{"formula": "SrYSi3", "sg": "Cmcm", "xc": "r²SCAN", "wavelength (dip in reflectance) [nm]": 440, "reflectance (dip in reflectance) [%]": 43}
{"formula": "HfFe2Si2", "sg": "I4/mmm", "xc": "r²SCAN", "wavelength (dip in reflectance) [nm]": 700, "reflectance (dip in reflectance) [%]": 53}
{"formula": "UZrRh6", "sg": "P4/mmm", "xc": "r²SCAN", "wavelength (dip in reflectance) [nm]": 540, "reflectance (dip in reflectance) [%]": 46}
{"formula": "Sc6AsP2Te3", "sg": "C2/m", "xc": "r²SCAN", "wavelength (dip in reflectance) [nm]": 480, "reflectance (dip in reflectance) [%]": 31}
{"formula": "Ba2CuGe3", "sg": "Fmmm", "xc": "r²SCAN", "wavelength (dip in reflectance) [nm]": 450, "reflectance (dip in reflectance) [%]": 39}
{"formula": "LaYPd4Al2", "sg": "P-6m2", "xc": "r²SCAN", "wavelength (dip in reflectance) [nm]": 500, "reflectance (dip in reflectance) [%]": 32}
{"formula": "CaCu4Zn", "sg": "F-43m", "xc": "r²SCAN", "wavelength (dip in reflectance) [nm]": 740, "reflectance (dip in reflectance) [%]": 54}
{"formula": "KCd4As3", "sg": "R-3m", "xc": "r2SCAN+rVV10", "wavelength (dip in reflectance) [nm]": 540, "reflectance (dip in reflectance) [%]": 32}
{"formula": "Sc3Pd4In4", "sg": "Immm", "xc": "r²SCAN", "wavelength (dip in reflectance) [nm]": 450, "reflectance (dip in reflectance) [%]": 45}
{"formula": "Y8CTe3Se3", "sg": "R-3m", "xc": "r2SCAN+rVV10", "wavelength (dip in reflectance) [nm]": 410, "reflectance (dip in reflectance) [%]": 19}
{"formula": "LaMgZn2Ge2", "sg": "P-3m1", "xc": "r²SCAN", "wavelength (dip in reflectance) [nm]": 530, "reflectance (dip in reflectance) [%]": 50}
{"formula": "Ti3RuRh2", "sg": "P4/mmm", "xc": "r²SCAN", "wavelength (dip in reflectance) [nm]": 660, "reflectance (dip in reflectance) [%]": 47}